r2SCAN-D4//ωB97X-D3(BJ) gives the gas-phase ion-pair formation e⁻ + GeHMeCl2 → GeHCl2⁻ + CH3⁺ + e⁻ (remark: not checked against measurements) a thermochemical threshold E_th(0 K) of 10.34 eV. r2SCAN+rVV10 gives Hf(MeCp)2Me(OMe) adsorbed on bare Cu2O(111) (adsorbed as the whole molecule, 0.81 per square nanometre) (remark: not checked against measurements; at best metastable, as a reacted form is lower in r2SCAN+rVV10) an adsorption energy, defined as E(adsorbate/surface) − E(surface) − E(free adsorbate) of -2.17 eV. rev-vdW-DF2 gives atomic O adlayer on Co(0001) (periodic surface cell of 0.85 square nanometres) (remark: not checked against measurements) a mean energy of formation per adsorbate from O2(g) at 15.3 per nm² of -2.02 eV, a mean energy of formation per adsorbate from O2(g) at 16.5 per nm² of -1.95 eV and a mean energy of formation per adsorbate from O2(g) at 18.8 per nm² of -1.80 eV. LAK with a full core hole on r2SCAN geometries predicts that an O atom (neighbours Ga at 1.90 Å (which has 6 O), Zn at 2.02 Å (4 O), In at 2.12 Å (5 O), In at 2.29 Å (6 O)) in amorphous oxide with a metal composition of In:Ga:Zn = 2:1:1 (sample 3, generated by quenching, no defect introduced, smeared by 1 eV, energy axis anchored to the peak position measured for ZnO) (remark: such values missed their lab check; a learned potential made the glass) has an onset energy of the oxygen K-edge NEXAFS spectrum at the 0.25 Mb level of 531.81 eV, an O K-edge XAS centroid (528–548 eV) of 538.73 eV, an oxygen K-edge absorption peak energy (1st of 2 peaks) of 535.1 eV and an O K-edge NEXAFS peak energy (2nd peak out of 2) of 539.5 eV. r2SCAN predicts that an In atom (neighbours O at 2.06, 2.09, 2.13, 2.18 and 2.27 Å; nearest metal Ga at 2.95 Å; 5.28 Å from the defect) at an O vacancy holding one H (charge 0; as H on metal; the missing O was bonded to 2 In and 1 Zn; nearest metals In at 1.9 Å, In at 2.2 Å, Zn at 2.4 Å, Ga at 3.4 Å and Ga at 3.6 Å) in amorphous InGaZnO4 (remark: not checked against measurements; a learned potential made the glass; it may ionize in a larger cell; this method's Ga and In couplings were 30 to 70% too small in two measured radicals; the isotropic part lacks core polarization; this form is never the stable one in HSE06) has an a_iso(¹¹⁵In) of 103 MHz, a principal value of A(¹¹⁵In) with the smallest magnitude of 102 MHz, a principal ¹¹⁵In hyperfine coupling constant of intermediate magnitude of 102 MHz and a largest-magnitude principal value of the ¹¹⁵In hyperfine tensor of 106 MHz. rev-vdW-DF2//r2SCAN+rVV10 predicts that the etch step (*GeH)(*Si)2SiF + HF(g) → (*Si)2SiF2 + *GeH2 (HF breaking the Si-Ge dimer bond) on Si0.5Ge0.5(100)(2×1) with two H per dimer (one on each atom) (Si site with initial bond lengths Si–F 1.62 Å, Si–Si 2.35 and 2.36 Å, Si–Ge 2.46 Å, cleavage of the 2.46 Å bond, 1.22 nm² surface cell) (remark: r2SCAN+rVV10 missed its lab check on barriers; one random arrangement of the alloy) has an E(TS) − E(adsorbed reactants) of 1.28 eV, a TS energy relative to isolated reactants of 0.93 eV and a backward activation energy E_a,b of 2.28 eV. rev-vdW-DF2 predicts that *SiH2I2 → *SiHI2 + *H on NiSi2(111) (Si-terminated) (remark: this method missed its lab check) has an intrinsic activation energy of the surface step, from the adsorbed reactant of 0.67 eV and an E_TS − E(gas-phase reactant) of 0.13 eV. a mean-field microkinetic model on r2SCAN+rVV10//rev-vdW-DF2 (worse than guessing on published processes) gives thermal ALD of Rh on Rh(111) from Rh(hfac)(CO)2, then NH3 (doses: 10 Pa for 2 s then 100 Pa for 10 s, with 5 s purges, hfac: hexafluoroacetylacetonate) (remark: this model missed its lab check; the model has no sink for the precursor's carbon, so any that stays limits growth; the slab's lower magnetic state isn't used; self-limited growth) a net Rh loading per cycle at T = 400 °C of 1.9 atoms/nm². HSE06 + Boltzmann transport with a constant relaxation time gives B27 titanium monosilicide (r2SCAN-relaxed structure, b < c < a) (remark: the same calculation in r2SCAN missed its lab check on Hall coefficients for a constant mean free path; a component's sign depends on the scattering that is assumed) an ordinary Hall coefficient for B ∥ a and ω_cτ ≪ 1 at 295 K (R_H < 0 for electrons) of -13.8 ×10⁻¹⁰ m³/C, an initial slope dρ_H/dB of the ordinary Hall resistivity for B ∥ b at 295 K (negative if electron-like) of -33.1 ×10⁻¹⁰ m³/C, a low-field ordinary R_H (295 K, H ∥ c) of -5.66 ×10⁻¹⁰ m³/C and an orientationally averaged weak-field ordinary Hall coefficient at 295 K of -17.5 ×10⁻¹⁰ m³/C. B2GP-PLYP-D3(BJ)//ωB97X-D3(BJ) predicts that the dissociation of Ru(O)H into RuH and O in the gas phase (remark: not checked against measurements) has a bond strength (BDE, 0 K) of 5.11 eV. PBEsol (partly with r2SCAN force constants) + T-matrix and Boltzmann transport predicts that Ca on Mg's site in MgO in Fm-3m (neutral) (remark: the same calculation in r2SCAN missed its lab check) has a threshold defect concentration (10% decrease in lattice thermal conductivity κ_lat, 300 K) of 8.4e+19 per cm³. r2SCAN gives Mg on Al's site in Al3Zr in I4/mmm (the 4e Al site, D023 structure) a point-defect relaxation volume from a 200-site supercell calculation of 5.0 Å³, a shortest defect–Al distance of 2.90 angstrom, a distance of the Mg defect atom from the centre of its site of 0.06 angstrom and a Bader charge of the Mg defect atom of 1.48 e. RPBE//rev-vdW-DF2 predicts that the adsorbed CH2NH species on the N-terminated (10-11) facet of ε-phase TaN (remark: the same calculation in rev-vdW-DF2 missed its lab check) has an energy of adsorption (negative = exothermic) of -2.44 eV and an E_form (ref. CH4(g), NH3(g), H2(g)) of 0.02 eV. HISS predicts that a regular C-C bond with added F near the interface of SiO2 on the polar faces of 4H-SiC (model 4) (1.1 Å from the SiO2/4H-SiC(0001) Si-face interface (interface 1), on the 4H-SiC side) (remark: one site in one model; the passivant doesn't stay bonded at the defect; not checked against measurements) has a F binding energy at fixed charge state q = -1 (free-atom reference, positive = bound) of 5.40 eV, an energy released on binding a free F atom with the Fermi level in the middle of the 4H-SiC band gap of 2.57 eV and a binding energy relative to an isolated F atom with the Fermi level at the conduction band minimum of 4H-SiC (positive = bound) of 4.40 eV. PBE0-D3(BJ)/SMD//B3LYP-D4 with no outer waters and a literature proton hydration energy predicts that the aqueous equilibrium [Cd(H2PO4)(H2O)5]⁺ ⇌ [Cd(HPO4)(H2O)5] + H⁺ (ligand, in any protonation state: phosphate) (remark: the same calculation in ωB97M-V/SMD missed its lab check; the method's mean absolute error on like measurements is 4.1 log units) has a negative base-10 logarithm of the acid dissociation constant at 25 °C of 8.2. optB88-vdW//rev-vdW-DF2 gives Al(CH3)3I on Mo(110) (remark: the same calculation in rev-vdW-DF2 missed its lab check; an adsorbate has partly split; a pose with a barely broken bond is lower; some starts fell apart, so it may be short-lived) a formation energy relative to Al(s), CH4(g), HI(g) and H2(g) of -1.49 eV.